According to GGA-PBEsol, MoNbPt$_4$Si$_6$ (Pm) has a shortest distance from Si to its first shell of neighbours of 2.393 Å and a longest distance from Si to its first shell of neighbours of 2.726 Å.
According to GGA-PBE, Co$_4$FeNi$_3$ (P$\bar{4}$m2) has a net magnetic moment of 1.40 μB/atom.
According to PBE+D3(BJ), AlB$_3$P$_4$ (Imm2) has a density of 2.264 g/cm³, a mean distance to the nearest neighbour of 1.910 Å, a lattice constant a of 3.336 Å, a lattice constant b of 13.48 Å, a lattice constant c of 5.978 Å and a mean distance from the P site to its first shell of neighbours of 1.911 Å.
According to SevenNet-l3i5 (machine-learned potential), Al$_2$AsInP$_2$ (P3m1) has a lowest optical phonon at the zone centre (negative if imaginary) of 60.46 cm⁻¹.
At the LDA level, Sr3ZrTi2O9 (Cmmm) (-1.5% biaxial strain in the (001) plane) (remark: doubtful) shows a hole mass (harmonic mean over directions) of 1.156 m_e.
At the SevenNet-l3i5 (machine-learned potential) level, CrMoN$_2$ (R$\bar{3}$m) (remark: not the ground state; doubtful: it relaxed to a cell whose proportions differ from the given one's by over 8%) shows a shear modulus (Hill average) of 25.76 GPa, a Young's modulus (Hill average) of 75.39 GPa, an elastic constant C11 of 450.6 GPa, an elastic constant C12 of 378.6 GPa, an elastic constant C13 of 299.8 GPa and an elastic constant C33 of 338.6 GPa.
At the GGA-PBEsol level, HfMg$_2$O$_6$Sn (P4/mmm) shows a volume of 13.0 Å³/atom.
According to GFN1-xTB (tight binding), Co$_2$NiPtSi$_4$ (Pm) (remark: doubtful: it relaxed to a cell whose proportions differ from the given one's by over 8%) has a shear modulus (Hill average) of 63.21 GPa, a Young's modulus (Hill average) of 165.7 GPa, a Poisson's ratio (Hill average) of 0.310, a longitudinal speed of sound in a polycrystal of 5.548 km/s, a transverse speed of sound in a polycrystal of 2.909 km/s and an elastic Debye temperature of 407.4 K.
According to SevenNet-0 (machine-learned potential), Ba$_3$O$_7$OsZr (I4mm) has a bulk modulus of 109 GPa.
According to GGA-PBEsol, As$_2$GaIn$_2$P (Immm) (at a pressure of 2 GPa) has a longest distance from In to its first shell of neighbours of 2.840 Å and a change in volume of -2.402 %.
At the GGA-PBEsol level, BrNNaTi (R3m) ((0001)-plane biaxial strain: -1.5%) shows a strain normal to the (0001) plane of 0.706 %.
According to r2SCAN+rVV10, O$_6$SnSr$_2$Ti (P4/mmm) (P4mm before relaxation) has a calculated band gap of 2.33 eV.
According to GGA-PBEsol, B$_4$C$_4$CaMn (P4/m) has a density of states within about 0.2 eV of the Fermi level of 0.117 states/eV per atom, a spin polarisation near the Fermi level of -3.92 % and a largest spin moment on one atom of 4.127 μB.
At the GGA-PBE level, La2RuAlO6 (P4/mmm) (at 3 GPa) shows a net magnetic moment of 0.04 μB/atom.
According to PET-MAD-S 1.6 (machine-learned potential), HfZrTi2O8 (C222) (+3% uniaxial strain along [010]) has an energy relative to the unstrained cell of 4.255 meV/atom and a uniaxial stress, positive in tension of 3.587 GPa.
At the SCAN level, Ge$_2$PtZr (Pmn2$_1$) (sheared by +1.5% between the [010] and [100] axes) shows a density of states within about 0.2 eV of the Fermi level of 0.390 states/eV per atom, an energy relative to the unstrained cell of 0.823 meV/atom and a shear stress of 0.999 GPa.